r2SCAN meta-GGA predicts that Ca12Sb3(BO3)4As (space group P6_3/mmc, #194) has a bulk modulus of 67 GPa.

HSE06 hybrid DFT gives Ag2GeO3 (space group Cmc2_1, #36) a calculated band gap of 1.2 eV. When Ag2GeO3 (phase not stated) is measured, the band gap is 1.8 eV.

r²SCAN+rVV10 gives BaIr4Al4 (space group P4/nmm, #129) an energy of formation of -0.9 eV/atom.

DFT (PBEsol) gives La2Pt2O7 (space group Fd-3m) a density of 9.00 g/cm³ and an energy above competing phases of 5 meV/atom.

r²SCAN+rVV10 gives Li2Si4O9 (space group Pmc21) a net moment of 0.0 μB/atom.

an optimally tuned hybrid (PBE-based) gives AcZrO2N (space group Pnma) a tuned share of exact exchange at short range of 15.3 % and a spread of the Wannier function that it's tuned on of 2.38 Å².

r2SCAN meta-GGA predicts that a neutral oxygen vacancy defect (Vac(O)) in ordered In0.5Ga0.5O (space group R-3m, #166) (at the O-rich extreme) has a defect formation energy of 4.5 eV.

r2SCAN meta-GGA gives Pt3Ga5 (space group I4/m, #87) a volume of 17 Å³/atom.

r2SCAN meta-GGA predicts that an AcRhSi3(112) slab (space group C2/m, #12) has a surface energy of 1.1 J/m2.

r2SCAN meta-GGA gives half-Heusler TaIrGe a bulk modulus of 219 GPa.

r2SCAN meta-GGA gives tulameenite (FePt2Cu) an energy of formation of -0.3 eV/atom.

r2SCAN meta-GGA predicts that post-perovskite MgGeO3 (space group Cmcm, #63) has a net moment of 0.0 μB/atom.

r2SCAN meta-GGA predicts that Sr3Co8Si4 (space group I4/mmm, #139) has a mean surface energy of the equilibrium shape of 0.74 J/m², a share of the equilibrium shape on its main form of face of 60 %, a flatness of the equilibrium shape of 3.22, an elongation of the equilibrium shape of 1, a sphericity of the equilibrium shape of 0.74 and a formation energy of a 5 nm particle of -0.153 eV per atom.

RPBE predicts that a CsCu2Sb(001) slab (space group C2/m, #12) has an adsorption energy of OH by RPBE of -1.41 eV.

optB86b-vdW predicts that RuO4 (space group C2/c, #15) has a net moment of 0.0 μB/atom.

the study of doping limits (r²SCAN, against HSE06's band edges) gives BaO (space group F-43m, #216) a p-type doping limit above the valence-band top of -0.07 eV and a n-type doping limit below the conduction-band bottom of -1.02 eV.

DFT (PBEsol) gives a Ti16Ru15Sb(111) slab (space group Fm-3m, #225) a surface energy of 2.6 J/m2.

rev-vdW-DF2 gives Zr2TeI2 (space group P6_3/mmc, #194) a net moment of 0.0 μB/atom.

derived from the study of a defect (r²SCAN, against HSE06's band edges), and from the study of self-trapping (r²SCAN, with the carrier's self-interaction removed) gives La3ScO6 (space group R-3) a cost of replacing a hole by a proton of -1.42 eV.

HSE06 hybrid DFT gives Ba2SiTe4 (space group P21/m) a calculated band gap of 1.8 eV.

r2SCAN meta-GGA gives LaCrB4 (space group Pbam) a largest atomic moment of 1.89 μB, a magnetisation of 0.00 T, a size of the spin polarisation at Fermi level of 0.00 % and a lead of parallel spins over the best other order of -270 meV per magnetic atom.

r2SCAN meta-GGA predicts that Sc4GeSe3 (space group I4/mmm, #139) has a bulk modulus of 85 GPa.

r²SCAN+rVV10 predicts that La3GeC (space group Pm-3m) has an energy of formation of -0.5 eV/atom.

r2SCAN meta-GGA predicts that interstitial H in vaterite-type YBO3 (space group C2/c) has a binding energy of one added H atom of -2.37 eV, a volume that one added H atom takes up of 1.2 Å³ and a change of the cell's net moment with one H atom added of 1 μB.